First-principles data

According to rev-vdW-DF2//r2SCAN+rVV10, SiH2Cl2 adsorbed on fluorinated hexagonal La2O3(0001) with 15.0 F per nm² (coverage 0.83 per nm², intact) (remark: not checked against measurements; one of several forms of this termination; the surface is metastable, as it has a lower form) has an Ead (negative values indicate attraction to the surface) of -0.48 eV.

According to r2SCAN+rVV10, vacancy-compensated Sc-doped HfO2 in the antipolar Pbca structure, 6.25% Sc on cation sites, 1.56% V_O on O sites (clamped to the polar phase's (111) plane at 0% biaxial strain, in its own lowest orientation, one quasi-random Hf30Sc2O63 cell) has a Bader charge of Sc (average) of 2.12 e, a Bader charge of Hf (average) of 2.73 e and a Bader charge of O (average) of -1.37 e.

According to r2SCAN ΔSCF on r2SCAN+rVV10 geometries, a C atom (bonded to O and 2 C, and to Ru of the surface; one of 2 alike) of intact adsorbed hexafluoroacetylacetone (enol) on bare RuAl(110) (coverage 1.00 per nm²) (remark: not checked against measurements) has a core-level C 1s binding-energy shift (relative to C bonded to O and 2 C in gaseous Hhfac, a mean over 2 such atoms, after adding the adsorbate-free surface's work function) of -3.89 eV, an initial-state part of the C 1s shift (relative to C bonded to O and 2 C in gaseous Hhfac, a mean over 2 such atoms, after adding the adsorbate-free surface's work function) of -1.04 eV and a final-state (screening) part of the C 1s shift (relative to C bonded to O and 2 C in gaseous Hhfac, a mean over 2 such atoms, after adding the adsorbate-free surface's work function) of -2.85 eV.

At the rev-vdW-DF2//r2SCAN+rVV10 level, the reaction Ni(Me2amd)* + Cl* → NiCl(Me2amd)(g) (Me2amd = N,N'-dimethylacetamidinate) at the added Ni atom (originally bonded to 4 Cl) on NiCl2(10-14) with an extra NiCl2 formula unit (1.44 nm² cell) (remark: not checked against measurements) shows an E_des(etch product) of 1.90 eV.